Computed values

| formula | system | method | remark | oxygen-17 quadrupolar coupling C_Q [MHz] |
|---|---|---|---|---|
| amorphous InGaZnO4 | O atom (bonded to 2 In and 2 Zn; 2.58 Å from the defect) at interstitial H (charge -1; as H on metal; nearest metals Ga at 1.8 Å, In at 2.0 Å, Zn at 2.3 Å, Ga at 2.9 Å and In at 3.2 Å) | LAK on r2SCAN geometries | such values missed their lab check; a learned potential made the glass; usually not the lowest form at this charge; includes a lasting rearrangement of the glass | 1.02 |